Mo(111) with subsurface interstitial H, H coverage 15.5 atoms/nm² (8 per cell), most weakly bound atom at its most stable site 2.15–4.3 Å below the surface, the rest staying adsorbed by rev-vdW-DF2 (remark: this method missed its lab check on pure metals) -> energy with respect to surface-adsorbed H 0.81 eV